PBEsol run on CoFe7Ni6 (#123), -2.4% uniaxial strain along [001] finished: N(E) within ~0.4 eV of EF = 0.953 states/eV per atom, spin polarization ratio near the Fermi energy = -22.82 %, largest on-site spin moment = 2.543 μ_B, strain energy Es = 3.380 meV per atom, σ_uniaxial (tensile > 0) = -3.935 GPa
LAK run on NbW2CN2 (P3m1), at 2 GPa finished: N(E) within ~0.4 eV of EF = 0.498 states/eV per atom
revPBE run on Co5Fe6V (#65), +4.5% shear strain between [100] and [010] (remark: doubtful) finished: N(E) within ~0.4 eV of EF = 0.769 states/eV per atom, spin polarization ratio near the Fermi energy = -43.12 %, largest on-site spin moment = 2.826 μ_B
r2SCAN+D3(BJ) run on Mo3S6Te2V (#6), +1.6% uniaxial strain along [100] finished: N(E) within ~0.4 eV of EF = 0.352 states/eV per atom, strain energy Es = 2.542 meV per atom, σ_uniaxial (tensile > 0) = 2.570 GPa
PBEsol run on CoNi4Si10 (I4/m), -2% biaxial strain in the (001) plane finished: N(E) within ~0.4 eV of EF = 0.213 states/eV per atom, ⟨σ∥⟩ (tension positive) = -4.991 GPa
PBE+D3(BJ) run on Mo3NbSe8 (#25), -0.75% biaxial strain in the (001) plane (remark: doubtful) finished: N(E) within ~0.4 eV of EF = 0.277 states/eV per atom
PBE run on Fe2PtPd (P4/mmm), no spin finished: N(E) within ~0.4 eV of EF = 2.228 states/eV per atom, E − EFM (reference started ferromagnetic) = 795.0 meV per Fe atom
LAK run on BaPt10Sr (#191), +2% biaxial strain in the (0001) plane finished: N(E) within ~0.4 eV of EF = 0.729 states/eV per atom, strain energy Es = 8.054 meV per atom, ⟨σ∥⟩ (tension positive) = 3.158 GPa